## monoclinic lithium silver fluoride Li₄AgF₅ (space group No. 12), +0.75% (001) biaxial strain
DFT (PBE) results
calculated band gap: 2.77 eV

## trigonal gallium aluminum nitride GaAl₂N₃ (space group No. 156), under uniaxial strain of +3% in the [0001] direction
DFT (PBE) results
remark: doubtful
mh* (harmonic average over directions): 0.539 m0